With HSE03, we obtain for Sc2Bi2Sb2Te9 (space group Cm) a theoretical smallest direct gap of 1.041 eV.
With revM06, we obtain for P on the Po site (PPo) in CdBa$_{2}$PoO$_{6}$ (space group Fm$\bar{3}$m) (substituted fraction x = 1/4) a theoretical widest gap near the Fermi level of 1.596 eV, a theoretical gap between filled and empty levels of 0.000 eV, a net spin moment of the cell of 1 μB and a largest spin moment on one atom of 0.165 μB.